Computed values

With evGW0@r2SCAN, we obtain for GeCl<sub>3</sub> (No. 148) (under 3 GPa) (remark: doubtful: the result may owe much to the strain of another method's geometry) a reflectance at 589 nm of 7.755 %, a refractive index n (λ = 589 nm) of 1.772, a refractive index n (λ = 193 nm) of 2.102 and an optical constant k at λ = 193 nm of 0.000.